{"compound": "hydrogenated amorphous silicon carbide (a-SiC:H, 42 at.% H, Si40C44H60 cell)", "system": "reaction Si-CH3 + HF → Si-F + CH4 of one molecule with one Si-CH3 bond, average of 3 typical bonds", "method": "rev-vdW-DF2 on r2SCAN+rVV10 geometries", "remark": "barely checked against measurements; the glass is a bond-switching model; probably about 0.2 eV too low, to judge by coupled cluster on molecules", "ETS (vs. free gas + empty glass) [eV]": 1.55, "activation energy relative to the molecule's lowest-energy state next to the bond [eV]": 1.53}
{"compound": "monoclinic HfO2", "space_group": "P21/c", "system": "Au on Hf's site, charge +2, spin 1/2, about C1 symmetry, nucleus: O with 1 Au at 2.07 Å and 3 Hf at 2.23 to 2.54 Å, 2.55 Å from the atom with the most spin", "method": "HSE06", "PAW-sphere p spin population of the atom [electrons]": 0.050}
{"compound": "gaseous ReI2", "system": "name: rhenium diiodide", "method": "r2SCAN-D4//ωB97X-D3(BJ)", "remark": "not checked against measurements; probably a little low, as the bonds to iodine come out too short", "vertical first electron affinity [eV]": 2.00, "first VDE of the corresponding monoanion [eV]": 2.02}
{"compound": "gaseous SiMe3(nPr)", "system": "name: trimethyl(propyl)silane", "method": "PBE0-D3(BJ)//ωB97X-D3(BJ)", "remark": "not checked against measurements", "VIE [eV]": 9.56, "adiabatic ionisation energy [eV]": 8.61}
{"compound": "5-ML MoS2 with AbA/BaB/AcA/BaB/AbA interlayer registry", "system": "stacking sequence read from the bottom up, capital letters denote anions", "method": "rev-vdW-DF2", "remark": "not checked against measurements", "theoretical E_gap [eV]": 0.93}
{"compound": "4H-SiC", "space_group": "P63mc", "system": "Au on Si's site, on the hexagonal site of Si, net spin 3 μB at charge 0 and 2 μB at charge -1", "method": "r2SCAN", "remark": "this method missed its lab check", "trap level Et − Ev (0/-1) [eV]": 1.25, "trap depth Ec − Et (0/-1) [eV]": 1.36}
{"compound": "aqueous-phase complex formation equilibrium [Co(H2O)6]³⁺ + H2PO4⁻ ⇄ [Co(H2PO4)(H2O)5]²⁺ + H2O", "system": "ligand, in any protonation state: phosphate", "method": "DLPNO-CCSD(T)/CBS//B3LYP-D4 plus ωB97M-V/SMD solvation with no outer waters", "remark": "the same calculation in ωB97M-V/SMD missed its lab check; the method's mean absolute error on like measurements is 9.5 log units", "log K for binding at 25 °C": 12.8}
{"compound": "the gas-phase dissociation SiEt(NMe2) → Si(NMe2) + C2H5", "method": "CCSD(T)//ωB97X-D3(BJ)", "remark": "not checked against measurements", "bond dissociation energy at 0 K [eV]": 2.88}
{"compound": "InGaZnO4", "space_group": "P2/m", "system": "Li–H defect pair (Li_Zn–H_i), Ga and Zn ordered in rows, charge 0, C1 symmetry, local vibrational mode: the 3rd highest of 3, a bend or wag of H across its bond to O", "method": "PBEsol at r2SCAN's lattice", "vibrational frequency in the harmonic approximation [cm⁻¹]": 1064}
{"compound": "near-interface oxygen vacancy in a-Y2O3/a-SiO2", "system": "0.7 Å into the amorphous Y2O3 from interface 1, total charge +1, reaction: H in the O vacancy → the vacancy + H on a nearby anion", "method": "HISS + transition-state theory with a kT/h prefactor", "remark": "one path at one site in one model; the products have a lower arrangement; not checked against measurements", "log10 of the backward rate constant in s⁻¹, including ZPE correction, at 125 °C": 3.4, "log10 of the backward rate constant in s⁻¹, including ZPE correction, at 400 °C": 7.5}
{"compound": "gaseous MoO", "system": "name: molybdenum monoxide", "method": "B2GP-PLYP-D3(BJ)//ωB97X-D3(BJ)", "remark": "not checked against measurements", "vertical first electron affinity [eV]": 1.03}
{"compound": "Mg in place of Ga at the 180° domain wall on (10-10) in wurtzite GaN", "system": "the zigzag inversion boundary IDB*, charge -1, one defect per 197 Å² of wall, wall moving held flat", "method": "r2SCAN on r2SCAN+rVV10 geometries", "remark": "not checked against measurements; uncorrected for its images' field, which can attract the wall", "energy barrier for the domain wall to step through the defect in the easier direction [eV]": 6.409, "activation energy for the domain wall to step through the defect (harder direction) [eV]": 6.597, "overall migration barrier of the domain wall past the defect in the easier direction [eV]": 6.743, "overall energy barrier for the domain wall to pass the defect, harder direction [eV]": 6.743}
{"compound": "the reaction CH3CH2CH* → CH3CH2C* + H* on Ni(111)", "method": "harmonic transition-state theory on r2SCAN+rVV10//rev-vdW-DF2", "remark": "the same calculation in rev-vdW-DF2 missed its lab check on barriers; the saddle is mainly another motion than the bond's breaking", "200 °C forward rate constant, log10(k/s⁻¹)": 11.3, "300 °C forward rate constant, log10(k/s⁻¹)": 11.6, "400 °C forward rate constant, log10(k/s⁻¹)": 11.8, "log10 of the site-normalized backward rate constant in s⁻¹ at unit coverages, 300 °C": 6.5}
{"compound": "SiH2I2/α-cristobalite SiO2(101) with 4.9 Si–CH3 nm⁻²", "system": "intact molecule, surface coverage 0.61 nm^-2", "method": "r2SCAN+rVV10", "net QTAIM charge of the adsorbate [e]": 0.03, "vacuum level shift ΔE_vac due to adsorption [eV]": 0.15}
{"compound": "Hf0.5Zr0.5O2:Tm (Pca2₁, 18.8% cation-site substitution, 4.69% of O sites vacant for charge balance)", "system": "fully relaxed Hf13Zr13Tm6O61 supercell, one special quasi-random structure", "method": "LDA", "remark": "not checked against measurements; the polar phase is strongly distorted", "average high-frequency dielectric constant ε∞": 5.08}
{"compound": "W(110) (clean surface)", "system": "reaction [O]* + Mo(CO)6 → [O]Mo(CO)5* + CO at a full inhibitor layer of CF3COOH (bound by CF3COOH → C2OF3* + O* + ½ H2; 3.4 per nm²), 1.48 nm² slab cell, gas phase at 10 Pa", "method": "transition-state theory on rev-vdW-DF2//r2SCAN+rVV10", "remark": "not checked against measurements; no saddle was found; the products lie above the transition state; with estimated vibrations", "log10 of the reaction probability at 250 °C": -13.8}